First-principles data

PBEsol on HSE06 geometries run on monoclinic hafnium oxide, Al dopant on a Hf site, charge +1, spin 1, about C1 symmetry, nucleus: O with 1 Al at 2.10 Å and 2 Hf at 2.25 to 2.36 Å, with the most spin (remark: a lower, rearranged state exists) finished: isotropic ¹⁷O hyperfine coupling a = -12.7 MHz, axial ¹⁷O hyperfine coupling b (A∥ = a + 2b) = -38.2 MHz, quadrupole coupling eQVzz/h of ¹⁷O = -7.00 MHz, net spin on the atom (in its Voronoi cell) = 0.660 electrons
PBEsol on HSE06 geometries run on α-quartz silica, interstitial Cu atom, charge 0, spin 1/2, about C2 symmetry, nucleus: O with 2 Si at 1.61 to 1.62 Å, 3.01 Å from the atom with the most spin, mean of 2 alike (remark: this charge is never the stable one) finished: isotropic ¹⁷O hyperfine coupling a = -9.15 MHz, axial ¹⁷O hyperfine coupling b (A∥ = a + 2b) = -0.52 MHz, quadrupole coupling eQVzz/h of ¹⁷O = -5.05 MHz, net spin on the atom (in its Voronoi cell) = 0.008 electrons